First-principles data

When the reaction N-SiH2(NHtBu)* + NH3 → N-SiH2(NH2)* + tBuNH2 (co-reactant's ligand exchange; following N-H* + SiH2(NHtBu)2 → N-SiH2(NHtBu)* + tBuNH2; the grafted Si is bonded to one NH of the surface) on β-Si3N4(0001) surface with 6.0 NH2/nm² and 6.0 NH/nm² (1.50 nm² cell) is calculated with ωB97M-V//r²SCAN+rVV10 with a CCSD(T) cluster correction (remark: not checked against measurements), the pre-reaction adsorption energy, negative when bound is -0.35 eV, the reaction energy with both reactants and products at infinite separation is 0.14 eV, the reaction energy ΔE, separated reactants → adsorbed products (before desorption) is -0.43 eV and the ΔE_des of the gaseous product is 0.56 eV.
When an O atom (bonded to 2 In and 2 Zn at 2.04 to 2.13 Å) (the higher in coupling of 2 such) in amorphous In-Zn mixed oxide with a molar In-to-Zn ratio of 1:2 (defect-free, quenched sample 2) is calculated with HSE06 on r²SCAN geometries (remark: such values missed their lab check; a learned potential made the glass), the ¹⁷O C_Q is 3.04 MHz.
When an isolated pair of neutral Na and Pt atoms (lowest electronic state found, positive if the Pt end is positive) is calculated with scalar-relativistic r²SCAN, the electric dipole moment at an internuclear distance of 2 Å is -5.44 D and the electric dipole moment at an internuclear distance of 2.2 Å is -5.92 D.
We ran BEEF-vdW on rescaled rev-vdW-DF2 geometries on interstitial O in the subsurface of Al-terminated Al3Ti(110) (1.4 O atoms/nm², most stable site 2.15 to 5 Å deep) (remark: the same calculation in rev-vdW-DF2 missed its lab check on pure metals) and found that its O incorporation energy referenced to gaseous H2O minus H2 (negative means exothermic) is -0.07 eV and its energy referenced to oxygen adsorbed on the surface is 1.80 eV.
We ran r²SCAN-D4/SMD//B3LYP-D4 on B–N bond cleavage in B(OH)2-NHSiH3 (a cluster model of SiBN) by F⁻ in aqueous solution (3 further explicit waters, etchant at 1 mol/L, associative path) (remark: this method missed its lab check) and found that its G_rel of the reactant complex (RC) at 25 °C, with the infinitely separated reactants set to zero is 13.1 kJ mol⁻¹, its free energy of the B–F bond-forming transition state TS1 relative to the isolated reactants at 25 °C is 56.4 kJ mol⁻¹, its relative Gibbs energy of intermediate 1 (adduct, 25 °C, separated reactants = 0) is 39.3 kJ mol⁻¹, its ΔG of the second intermediate vs. separated reactants (adduct, 25 °C) is 57.3 kJ mol⁻¹, its ΔG‡ for H transfer via TS3 measured from the separated reactants at 25 °C is 58.7 kJ mol⁻¹ and its G_rel of the 3rd intermediate (adduct, T = 25 °C, zero at isolated reactants) is 58.1 kJ mol⁻¹.
We ran transition-state theory on r²SCAN+rVV10 on the reaction Ru(tmm)(CO)3 → Ru(tmm)(CO)2* + CO* (Ru(tmm)(CO)3 = tricarbonyl(trimethylenemethane)ruthenium) at a full inhibitor layer of benzaldehyde (bound by benzaldehyde → C7H5O* + ½ H2; 2.5 per nm²) on bare (0001) face of ruthenium (1.57 nm² cell, gas at 10 Pa) (remark: not checked against measurements; a spectator ligand has slipped on or left its metal; from a constrained structure, not a true saddle; other bonds change too; the inhibitors move aside, over an unknown barrier; the product can fall back, so it assumes a further step that takes 1 s; the top may be a constrained point on the way into the layer; with estimated vibrations) and found that its log10(r_net / s⁻¹) per site at 150 °C, competing reactions neglected is -21.2, its log10(r_net / s⁻¹) per site at 250 °C, competing reactions neglected is -17.4 and its log10(r_net / s⁻¹) per site at 350 °C, competing reactions neglected is -16.4.
We ran r2SCAN on an In atom (bonded to 5 O at 2.09 to 2.16 Å) in amorphous indium gallium zinc oxide with an atomic ratio of In:Ga:Zn = 4:1:1 (defect-free, quenched sample 1) (remark: such values missed their lab check, which had only other elements; a learned potential made the glass) and found that its QCC C_Q for In-115 is 177 MHz and its EFG asymmetry parameter η is 0.57.
When the reaction O-H* + MoCl5 → O-MoCl4* + HCl at a full inhibitor layer of butylphosphonic acid (bound by BuPO3H2 + OH* → PC4H10O3* + H2O; 3.4 per nm²) on a-SiO2 slab with 4.1 surface OH per nm² (1.45 nm² cell) is calculated with HSE06-D3(BJ)//r²SCAN+rVV10 (remark: not checked against measurements; a higher saddle may lie on the way; from a constrained structure, not a true saddle; one patch of a glass that a learned potential made; the slab has a lower form), the apparent activation energy relative to the separated reactants is 2.37 eV, the activation barrier relative to the adsorbed state is 3.27 eV and the TS energy on the inhibited surface relative to that on the uninhibited surface, each at its best site is 2.88 eV.
We ran PBEsol on the band of the Ge-H stretch of GeH bonded to Ge and two Si (one mode per cell) at the reacting site after the step Si-H* + Hf(NMe2)4 → Si-Hf(NMe2)3* + HNMe2 on Si0.5Ge0.5(100)-(2×1), with one H on each dimer atom (1.2 nm² cell) (remark: not checked against measurements; one random arrangement of the alloy; the product may have lower forms; rough, from few k-points) and found that its infrared intensity per cell, sum of the two in-plane polarizations is 33 km/mol.
When the reaction WOF4(g) + 5 SiH2I2(g) → WSi2(s) + 2 SiF2(g) + SiO(g) + 10 HI(g) is calculated with RPBE//rev-vdW-DF2 (remark: this method missed its lab check, putting depositions too far uphill), the ΔE_rxn (electronic) is 6.87 eV, the free energy of reaction, ΔG_r, at 200 °C and a partial pressure of 1 bar for each gas is 2.00 eV, the free energy of reaction, ΔG_r, at 300 °C and a partial pressure of 1 bar for each gas is 1.10 eV and the free energy of reaction, ΔG_r, at 400 °C and a partial pressure of 1 bar for each gas is 0.20 eV.
We ran LAK on r²SCAN geometries on an O atom (bonded to 2 In, 1 Ga and 1 Zn; 3.86 Å from the defect) at an O vacancy (charge +2; the missing O was bonded to 1 In and 2 Ga; nearest metals Ga at 2.0 Å, In at 2.4 Å, Ga at 2.6 Å, Zn at 2.6 Å and In at 3.2 Å) in amorphous indium gallium zinc oxide with an atomic ratio of In:Ga:Zn = 1:2:1 (remark: such values missed their lab check; a learned potential made the glass; includes a lasting rearrangement of the glass) and found that its ¹⁷O C_Q is -1.64 MHz.
When a missing aluminum atom paired with a substitutional oxygen impurity at the nitrogen site (v(Al)–O(N)) in aluminium nitride (AlN) (charge 0, spin 1, about Cs symmetry, nucleus: Al with 4 N at 1.82 to 1.92 Å, 3.14 Å from the atom with the most spin, mean of 2 alike) is calculated with HSE06, the e²qQ/h of ²⁷Al is -6.62 MHz, the EFG asymmetry parameter η is 0.46, the Voronoi spin population of the atom is -0.003 electrons, the spin-up minus spin-down s occupation in the atom's PAW sphere is -0.001 electrons, the spin-up minus spin-down p occupation in the atom's PAW sphere is -0.002 electrons and the d-orbital spin population in the atom's PAW sphere is 0.001 electrons.
We ran PBE0-D3(BJ) on the gas-phase reaction SnCl(NH2)3 → SnCl(NH2)2 + NH2 (remark: not checked against measurements) and found that its bond dissociation energy at 298 K (as an enthalpy) is 290.6 kJ mol⁻¹ and its ΔS_rxn at 298 K and 1 bar is 173 J/(mol K).
We ran PBE0-D3(BJ)/SMD//B3LYP-D4 on water-induced Si–Si bond scission in the SiF3-Si(SiH3)3 cluster model of silicon in aqueous solution (3 further explicit waters, in pure water, associative path) (remark: this method missed its lab check) and found that its free energy of the product complex with respect to the isolated reactants at 25 °C is -63.8 kJ mol⁻¹.
We ran PBEsol on silicon interstitial migration in monoclinic zirconium oxide (#14) (path: the lowest for long-range travel within one plane, charge +4) (remark: not checked against measurements) and found that its diffusion barrier is 2.17 eV, its migration volume (positive if pressure raises the barrier) is -7.1 Å3, its biaxial strain sensitivity of the activation energy for migration, (001) plane, tension positive is -74 meV/% and its strain derivative of the migration barrier for uniaxial stress along [100] (tensile strain positive) is 135 meV/%.
We ran rev-vdW-DF2//r²SCAN+rVV10 on the reaction O-H* + MoCl5 → O-MoCl4* + HCl at a full inhibitor layer of butylphosphonic acid (bound by BuPO3H2 + OH* → PC4H10O3* + H2O; 3.3 per nm²), less one molecule per cell, on a-HfO2 slab with 6.7 surface OH per nm² (1.19 nm² cell) (remark: not checked against measurements; from a constrained structure, not a true saddle; one patch of a glass that a learned potential made) and found that its apparent activation energy relative to the separated reactants is -0.64 eV, its activation barrier relative to the adsorbed state is 0.54 eV and its TS energy on the inhibited surface relative to that on the uninhibited surface, each at its best site is 0.99 eV.
When FeB-type titanium monosilicide (r2SCAN structure, axes b < c < a) is calculated with HSE06, the specific Sharvin conductance, (001) plane is 0.205 ×10¹⁵ S/m², the specific Sharvin conductance, (100) plane is 0.209 ×10¹⁵ S/m², the specific Sharvin conductance, (010) plane is 0.224 ×10¹⁵ S/m², the specific Sharvin conductance, (110) plane is 0.219 ×10¹⁵ S/m², the specific Sharvin conductance, (101) plane is 0.213 ×10¹⁵ S/m² and the specific Sharvin conductance, (011) plane is 0.223 ×10¹⁵ S/m².
When K dissolved interstitially in a-SiCN:H with 39% H (charge +1, mean over cells) is calculated with HSE06 on r²SCAN geometries (remark: not checked against measurements; the glass is a bond-switching model), the E_m for migration 10 Å away from the lowest-energy site is 0.79 eV.
When the reaction B(CH3)3(g) → B(CH3)2* + CH3* (dissociative adsorption) at two neighbouring rebonded atoms at a step's foot (bare Si and bare Si) on 2×1-reconstructed Si(001) with rebonded SB steps, otherwise H-terminated (4.73 nm² cell) is calculated with RPBE//r²SCAN+rVV10 (remark: r2SCAN+rVV10 missed its lab check on barriers), the E_a from the adsorbed state is 0.24 eV, the TS energy vs. separated reactants is 0.27 eV and the E_a,rev is 1.88 eV.
When rearranged CCl2Br2⁺ → CClBr2⁺ + Cl (gas phase) is calculated with ωB97M-V//ωB97X-D3(BJ) (remark: not checked against measurements; the ion is at best metastable), the E_diss at 0 K is 0.61 eV.
When the addition reaction WO2Cl2 + HCHO → W(HCOO)(OH)Cl2 in the gas phase is calculated with ωB97X-D3(BJ), the Δ_rS(298 K, 1 bar) is -139.9 J/(mol K) and the ΔZPE of reaction is 10.8 kJ mol⁻¹.
When an ordered alloy with Si substituting for 1 of 2 Ge atoms in germanium (Ge) (#227) (neutral GeSi cell of symmetry F-43m, in tension along [111], other stresses relaxed) is calculated with PBEsol, the true stress at 15% tensile strain is 16.4 GPa, the true stress at 17.5% tensile strain is 16.9 GPa, the true stress at 20% tensile strain is 16.9 GPa and the true stress at 22.5% tensile strain is 16.3 GPa.
When an O atom (neighbours In at 2.10 Å (which has 5 O), In at 2.12 Å (3 O), In at 2.21 Å (5 O), In at 2.37 Å (5 O); 4.89 Å from the defect) at an O vacancy holding one H (charge 0; as H on metal; the missing O was bonded to 2 In and 1 Ga; nearest metals Ga at 1.9 Å, In at 2.2 Å, In at 2.3 Å, In at 3.4 Å and In at 3.5 Å) in amorphous In-Ga mixed oxide with a molar In-to-Ga ratio of 2:1 is calculated with HSE06 on r²SCAN geometries (remark: not checked against measurements; a learned potential made the glass; this form is never the stable one in HSE06), the ¹⁷O a_iso is -72.0 MHz, the smallest-magnitude principal value of the ¹⁷O hyperfine tensor is -57.0 MHz, the intermediate-magnitude ¹⁷O A-tensor principal component is -57.0 MHz and the largest-magnitude principal value of the ¹⁷O hyperfine tensor is -101 MHz.
When titanium at a Σ13 (510)[001] symmetrical tilt grain boundary in body-centered cubic molybdenum (substituting for Mo, 3.95 solute atoms per nm²) is calculated with r2SCAN, the shortest Ti-Mo contact is 2.93 angstrom, the shortest Ti–Ti interatomic distance is 3.15 angstrom, the Bader charge of the Ti solute is 1.21 e and the change in grain boundary normal expansion with respect to the clean boundary is 0.08 angstrom.
We ran HSE06 on r²SCAN geometries on an O atom (bonded to 1 In and 3 Zn at 1.93 to 2.17 Å) in amorphous In-Zn oxide (In:Zn = 1:1) (defect-free, quenched sample 3) (remark: such values missed their lab check; a learned potential made the glass; the sign means little, as η is near 1) and found that its ¹⁷O C_Q is -2.92 MHz.
We ran r²SCAN+rVV10 on a cluster of 5 Ru atoms on TiN(111) where the next N layer is replaced in full by NH (lowest form found, unreacted with the surface) (remark: this method missed its lab check; a much lower form may have been missed; rests on an intact structure that is metastable against reacting with the surface; an idealized termination) and found that its energy per atom to break the cluster up completely into isolated adatoms on the surface is 0.78 eV, its detachment energy of one atom to an isolated adatom is 1.43 eV, its per-atom energy with the bulk metal as zero is 2.96 eV, its cluster binding energy per atom with respect to atoms in vacuum (> 0 if bound) is 3.71 eV and its energy to split into supported clusters of 3 and 2 atoms is 3.41 eV.
When the reaction Ni(tmeda)Cl2(g) + 5/4 Si2H6(g) → NiSi2(s) + tmeda(g) + 1/2 SiCl4(g) + 15/4 H2(g) (tmeda: tetramethylethylenediamine) is calculated with ωB97M(2) with measured sublimation enthalpies and rev-vdW-DF2's formation energy of the solid (remark: the same calculation in ωB97M-V missed its lab check), the ΔH_rxn(298 K) is -1.79 eV.
We ran r²SCAN on r²SCAN+rVV10 geometries on a C atom (bonded to F and 2 C, and to Ga of the surface) of intact adsorbed hexafluorobutadiene on clean surface of InGaZnO4 in the amorphous phase (coverage 0.86 per nm²) (remark: one small patch, and a learned potential made the glass; a bond of the surface opens) and found that its Q_Bader of C (ground state) is 0.33 e, its Bader atomic charge q(C) in the core-hole final state, hole charge counted is -0.45 e and its Bader electron gain ΔN of the adsorbate in response to core ionization (overestimates the transferred charge) is 0.57.
We ran r²SCAN+rVV10 on tetragonal (P42/nmc) HfO2 with Si on 3.12% of the cation sites and uncompensated vacancies on 3.12% of the O sites (stress-free, one quasi-random Hf31SiO62 cell) (remark: not checked against measurements; the cell is held, and may deform if free) and found that its average ion-clamped dielectric constant ε_∞ is 5.03.
When the Ir(CH2CHCH2)(CO)2* fragmentation step giving Ir(CH2CHCH2)(CO)* + CO* on an Ir(111) slab is calculated with RPBE//rev-vdW-DF2 (remark: this method puts whole depositions too far uphill), the ΔE_r (each adsorbed species calculated separately) is -0.46 eV.
When the reaction [C5H4N]* + Hf(NMe2)4 → NMe2* + [C5H4N]Hf(NMe2)3* (Hf(NMe2)4 = tetrakis(dimethylamido)hafnium) at a full inhibitor layer of pyridine (bound by pyridine → C5H4N* + ½ H2; 4.7 per nm²) on bare (110) face of tungsten (1.48 nm² cell) is calculated with r²SCAN+rVV10 (remark: not checked against measurements; from a constrained structure, not a true saddle), the apparent activation energy relative to the separated reactants is 3.49 eV and the activation barrier relative to the adsorbed state is 4.17 eV.
When a free-standing α-Al2O3(10-10) slab (corundum, R-3c) with 12 cation layers (indexed on a 4.8 × 4.8 × 13.0 Å cell, with 3 H2O taken up on each face per 62 Å² cell) is calculated with r²SCAN+rVV10 (remark: not checked against measurements), the excess energy over the bulk corundum-type α phase (space group R-3c) and isolated H2O at 0 K is 151.4 meV per cation.